Simulation summary

- bunsenite (nickelous oxide), (001) slab, 4.2 Å thick layer: rigid-ion Morse (force field) (remark: not the ground state) surface energy per unit area 1.10 J/m2
- stishovite (silicon(IV) oxide) (#136), (001) slab, 4.0 Å thick layer: DFT-PBE (remark: doubtful: it includes the strain energy of another functional's geometry) surface energy per unit area 2.79 J/m2; vs experimental value: SiO2 (phase not stated): mean surface energy 0.287 J/m² (surface free energy in vacuo)
- tetragonal Ga2S2Te (#109), (100) slab, 7.2 Å thick layer: r2SCAN+rVV10 surface energy per unit area 0.61 J/m2
- wurtzite copper monochloride, (11-20) slab, 7.6 Å thick layer: PET-OMAD-S+D3(BJ) (machine-learned potential) surface energy per unit area 0.29 J/m2
- orthorhombic InGaP2 (#31), (100) slab, 6.0 Å thick layer: PBE+D3(BJ) (remark: doubtful: it includes the strain energy of another functional's geometry) surface energy per unit area 0.92 J/m2
- monoclinic Cu2GeSe3 (copper germanium selenide) (#9), (010) slab, 11.9 Å thick layer: PBEsol+D3(BJ) (remark: doubtful: it includes the strain energy of another functional's geometry) surface energy per unit area 0.75 J/m2
- tetragonal LiCoAs (#129), (100) slab, 9.4 Å thick layer: DFT-PBEsol (remark: doubtful: it includes the strain energy of another functional's geometry) surface energy per unit area 1.25 J/m2
- orthorhombic Ge2N2O (#36), (110) slab, 19.7 Å thick layer: optB86b-vdW (remark: doubtful: it includes the strain energy of another functional's geometry) surface energy per unit area 1.51 J/m2
- orthorhombic Al3N2As (#44), (100) slab, 9.9 Å thick layer: DFT-PBEsol (remark: doubtful: it includes the strain energy of another functional's geometry) surface energy per unit area 1.04 J/m2
- wurtzite gallium monophosphide, (11-20) slab, 11.6 Å thick layer: MACE-MPA-0 (machine-learned potential) surface energy per unit area 0.67 J/m2; vs experimental value: GaP (F-43m): surface energy 1.5 J/m² (single crystal, (110) face, indentation bend fracture)
- orthorhombic Hf2GaSi (#31), (100) slab, 3.7 Å thick layer: DFT-PBE (remark: doubtful: it includes the strain energy of another functional's geometry) surface energy per unit area 1.87 J/m2
- monoclinic InGa3P4 (#8), (010) slab, 3.9 Å thick layer: DFT-PBEsol surface energy per unit area 0.64 J/m2
- orthorhombic Zn3SSe2 (#36), (100) slab, 11.7 Å thick layer: PET-OMAD-S+D3(BJ) (machine-learned potential) surface energy per unit area 0.64 J/m2
- tetragonal Fe2B (iron hemiboride) (#140), (101) slab, 6.4 Å thick layer: DFT-PBEsol surface energy per unit area 3.18 J/m2
- wurtzite GaN (P63mc), (10-10) surface, 11.0 Å film: DFT-PBE (remark: doubtful: it includes the strain energy of another functional's geometry) surface energy per unit area 1.80 J/m2
- orthorhombic KCO2 (#55), (010) slab, 5.5 Å thick layer: DFT-PBE surface energy per unit area 1.35 J/m2
- rhombohedral CsK3Cl4 (#166), (11-20) slab, 6.9 Å thick layer: PET-OMat-S (machine-learned potential) surface energy per unit area 0.22 J/m2
- cubic InN (indium mononitride) (#216), (110) slab, 3.5 Å thick layer: DFT-PBE (remark: doubtful: it includes the strain energy of another functional's geometry) surface energy per unit area 1.09 J/m2
- monoclinic RuCo (#10), (001) slab, 6.4 Å thick layer: MACE-MPA-0 (machine-learned potential) surface energy per unit area 2.15 J/m2
- δ-titanium(II) hydride, (111) slab, 10.2 Å thick layer: DFT-PBE surface energy per unit area 1.30 J/m2
- chalcopyrite magnesium silicon nitride, (110) slab, 4.9 Å thick layer: PBE+D3(BJ) (remark: doubtful: it includes the strain energy of another functional's geometry) surface energy per unit area 2.54 J/m2
- hcp yttrium (#194), (0001) slab, 11.1 Å thick layer: SevenNet-0 (machine-learned potential) surface energy per unit area 0.54 J/m2
- rutile tin(IV) oxide (#136), (110) slab, 10.2 Å thick layer: DFT-PBE surface energy per unit area 1.02 J/m2
- trigonal Te (P3121), (10-11) surface, 12.6 Å film: PET-OMAD-S (machine-learned potential) (remark: doubtful: the cells may differ in a second way, such as a distortion that only some of them made, so their differences needn't come from the stated change) surface energy per unit area 0.16 J/m2
- CoNi (Fd-3m), (001) surface, 6.9 Å film: EAM (force field) surface energy per unit area 1.98 J/m2
- tetragonal CdZn2S3 (#119), (100) slab, 5.9 Å thick layer: PET-MAD-S 1.6+D3(BJ) (machine-learned potential) surface energy per unit area 0.69 J/m2
- hexagonal NiFe (#187), (11-20) slab, 8.6 Å thick layer: MACE-MPA-0 (machine-learned potential) surface energy per unit area 2.56 J/m2
- β-trigermanium tetranitride (#176), (0001) slab, 6.2 Å thick layer: PET-OMAD-S+D3(BJ) (machine-learned potential) surface energy per unit area 2.34 J/m2
- monoclinic SnSi3CGe3 (#8), (010) slab, 7.7 Å thick layer: SevenNet-0 (machine-learned potential) surface energy per unit area 0.68 J/m2
- MgZnSSe (P3m1), (11-20) surface, 6.1 Å film: PBE+U (remark: doubtful: it includes the strain energy of another functional's geometry) surface energy per unit area 0.44 J/m2
- Ag3In (C2/m), (100) surface, 10.1 Å film: DFT (r2SCAN) (remark: doubtful: it includes the strain energy of another functional's geometry) surface energy per unit area 0.68 J/m2
- monoclinic TiGeSi (#15), (001) slab, 4.4 Å thick layer: PET-OMAD-S (machine-learned potential) surface energy per unit area 1.68 J/m2